Simulation summary

Task: estimate the DFT-PBEsol result for MgNbO<sub>6</sub>Ta (P-42<sub>1</sub>m, No. 113).
Answer: theoretical band gap 2.44 eV

As measured, bulk HfS3 (ZrSe3 type, P21/m) has an optical gap of 1.95 eV (diffuse reflectance spectroscopy).
Q: What does PBE0@PBE give for a sheet of HfS3 (P21/m) (3 layers)?
A: The theoretical band gap is 2.73 eV.

Q: What does DFT (LDA) give for a sheet of ordered Sr<sub>0.5</sub>Ca<sub>0.5</sub>CdBr<sub>4</sub>?
A: The theoretical band gap is 3.03 eV.

Q: What does DFT-PBE give for B1 sodium hydride?
A: The theoretical band gap is 3.81 eV.